Simulation summary

With GGA-PBEsol, we obtain for AgAlSiTe3Se (P1) a Hill shear modulus of 19.06 GPa, an E$_{Hill}$ of 48.20 GPa, an ω$_{max}$(Γ) of the simulation cell of 378.0 1/cm, a formation energy referenced to the I$\bar{4}$ phases of AgAlSiTe$_4$ and AgAlSiSe$_4$ of 8.888 meV per atom, a Poisson's ratio (Voigt–Reuss–Hill average) of 0.264 and an isotropic aggregate V$_P$ of 3.362 km s⁻¹.

With GGA-PBEsol, we obtain for Ba2LuAsO6 (Fm-3m) a computed smallest direct gap of 3.151 eV.

With PET-MAD-S 1.6 (machine-learned potential), we obtain for tetragonal Al$_4$CuRh (P4/mcc) an atomic volume of 15.4 A^3/atom.

Calculations on tetragonal ordered Cs$_{0.5}$Na$_{0.5}$MgAs (P4mm) with PET-OMat-S (machine-learned potential) (remark: without LO-TO splitting) yield an ω$_{max}$(Γ) of 286 1/cm.

With MACE-MPA-0 (machine-learned potential), we obtain for tetragonal PdNbZr$_2$ (P4/mmm) a bulk modulus B of 125 GPa.

Calculations on monoclinic Cd$_2$MgBe$_3$Se$_6$ (C2) with PET-MAD-S 1.6 (machine-learned potential) yield a Hill shear modulus of 28.34 GPa, an E$_{Hill}$ of 73.45 GPa, an ω$_{max}$(Γ) of the simulation cell of 500.9 1/cm, a formation energy referenced to the P$\bar{4}$m2 phases of BeMgSe$_2$ and BeCdSe$_2$ of 0.071 meV per atom, a Poisson's ratio (Voigt–Reuss–Hill average) of 0.296 and an isotropic aggregate V$_P$ of 4.564 km s⁻¹.

With HISS, we obtain for hexagonal ScCsS$_2$ (P6$_3$/mmc) (under uniaxial strain of -4.5% in the [1$\bar{1}$00] direction) a computed VBM–CBM gap of 2.77 eV.

With r2SCAN+rVV10, we obtain for hexagonal MnCd$_2$S$_3$ (P6$_3$mc) (remark: not the ground state) an electron effective mass of 0.15 m₀.

Calculations on hexagonal AlPtTi (P6$_3$/mmc) with DFT-LDA yield a DOS within ~0.2 eV of E$_F$ of 0.730 states/eV per atom.

Calculations on hexagonal Al$_6$Ga$_2$Ru (P$\bar{6}$2m) with HISS yield an atomic volume of 15.7 A^3/atom.

With GGA-PBEsol, we obtain for Sc2MoB6 (P6/mmm) a computed VBM–CBM gap of 0.00 eV.

With HSE06 hybrid DFT, we obtain for rhombohedral SnB$_2$TiSe$_6$ (R$\bar{3}$) a softest optical mode frequency at q = 0 (negative if unstable) of 12.30 1/cm.

Calculations on rhombohedral InSe (under uniaxial strain of +3% in the [1$\bar{1}$00] direction) with r2SCAN+D3(BJ) yield a lattice parameter a of 4.106 Å, a unit-cell parameter c of 25.08 Å, a crystal density of 5.374 g/cm³, an average nearest-neighbor distance of 2.650 Å, a shortest In–X distance (X in the first shell) of 2.650 Å and a longest In–X distance (X = first-shell neighbor) of 2.789 Å. When unstrained InSe (rhombohedral, R3m) is measured, the density is 5.53 g/cm³. When unstrained InSe (γ-3R, R3m) is measured, a = 4, c = 24.946 Å (single crystal).

Calculations on monoclinic SnCuLaS$_3$ (P2$_1$/m) (under biaxial strain of -2% in the (001) plane) with r2SCAN meta-GGA (remark: doubtful: it relaxed to a cell whose proportions differ from the given one's by over 8%) yield an E$_{strained}$ − E$_{unstrained}$ of 2.677 meV per atom and a mean in-plane normal stress in the tension-positive convention of -0.887 GPa.

With GGA-PBEsol, we obtain for orthorhombic In$_4$TlI$_4$Br (Immm) (remark: doubtful) a mean electronic dielectric constant ε$_∞$ of 8.245 and an orientationally averaged refractive index in the long-wavelength limit of 2.871.

With LDA (VWN), we obtain for FeRuRhGe (F-43m) a net magnetization of 1.02 μ_B/atom.